BaFeOsO$_{6}$ (barium iron osmium oxide) (P312) by r2SCAN+U -> computed least direct gap 0.14 eV, computed band gap with spin-orbit coupling 0.00 eV
Sr$_{4}$Bi$_{2}$O (strontium bismuth oxide) (I4mm) by r2SCAN+rVV10 shifted to the HSE06 gap -> refractive index at 589 nm (across c) 3.53, refractive index at 589 nm (along c) 3.44
intermetallic Mg$_{2}$Pt$_{3}$Cu (Cmmm) by DFT-r2SCAN -> mean Bader basin volume (Mg) 5.0 Å³, mean Bader basin volume (Pt) 22.2 Å³, mean Bader basin volume (Cu) 11.7 Å³
Ba$_{2}$Cu$_{2}$As$_{3}$ (barium copper arsenide) (Cmcm) by r2SCAN+rVV10 -> states at the Fermi level 0.23 per eV per atom
intermetallic CeGa (Cmcm) by DFT-r2SCAN -> elastic constant (C44) 16.4 GPa, elastic constant (C55) 51.7 GPa, elastic constant (C66) 19.3 GPa
ScNb2Ga4 (I4/mmm) by DFT-r2SCAN -> interband ε2 (0.5 eV) 33, interband ε2 (0.75 eV) 34, interband ε2 (1 eV) 33, interband ε2 (1.25 eV) 27, interband ε2 (1.5 eV) 21, interband ε2 (2 eV) 14
intermetallic Ca$_{4}$MgAl$_{2}$ (R$\bar{3}$m) by DFT-r2SCAN -> states at the Fermi level per eV per atom of its element (Ca 3d) 0.46, states at the Fermi level per eV per atom of its element (Al 3p) 1.45
Rb$_{3}$AcBi$_{2}$S$_{6}$ (rubidium actinium bismuth sulfide) (C2/m) by r2SCAN+rVV10 -> energy of formation -1.4 eV per atom
Bi1 F7 Ge1 (P2$_{1}$) by r2SCAN shifted to the HSE06 gap -> refractive index at 589 nm (along b) 1.59, refractive index at 589 nm (at 32° from a) 1.60, refractive index at 589 nm (at 42° from c) 1.61
intermetallic Pd$_{2}$HfIn (P4/mmm) by DFT-r2SCAN -> reflectance (450 nm) 38 %, reflectance (550 nm) 50 %, reflectance (633 nm) 57 %, reflectance (650 nm) 57 %
intermetallic Sr$_{2}$Mg$_{5}$Ga$_{3}$ (P$\bar{4}$m2) by DFT-r2SCAN -> width of hyperbolic range 0.00 eV, mean interband ε2 from 800 to 2500 nm 24
BaIrSi (barium iridium silicide) (Cmce) by DFT-r2SCAN -> elastic constant (C44) 50.0 GPa, elastic constant (C55) 12.0 GPa, elastic constant (C66) 10.4 GPa
intermetallic YSc$_{3}$Zn$_{8}$ (P3m1) by DFT-r2SCAN -> wavelength (dip in reflectance) 400 nm, reflectance (dip in reflectance) 38 %
intermetallic SrGa$_{2}$Al$_{3}$ (C2/m) by DFT-r2SCAN -> interband ε2 (3 eV) 18, interband ε2 (5 eV) 4.0
Ca2FeRuB2 (P-4m2) by r2SCAN+rVV10 -> states at the Fermi level per eV per atom of its element (Ca 3d) 0.21, states at the Fermi level per eV per atom of its element (Fe 3d) 0.73, states at the Fermi level per eV per atom of its element (Ru 4d) 0.31, states at the Fermi level per eV per atom of its element (B 2p) 0.15
intermetallic Mg$_{3}$Pt$_{2}$Cu (Cmmm) by DFT-r2SCAN -> states at the Fermi level 0.31 per eV per atom